{"compound": "bixbyite In₂O₃", "space_group": "Ia3̄", "system": "substitutional ruthenium on the indium site (Ru(In)), charge +1, spin 1, on the In site with 6 O at a mean 2.18 Å, about Ci symmetry, nucleus: In with 6 O at 2.13 to 2.25 Å, 3.35 Å from the atom with the most spin, mean of 2 alike", "method": "PBEsol on HSE06 geometries", "¹¹⁵In nuclear quadrupole coupling constant [MHz]": 134, "site spin magnetisation (Voronoi-cell integration) [electrons]": -0.002}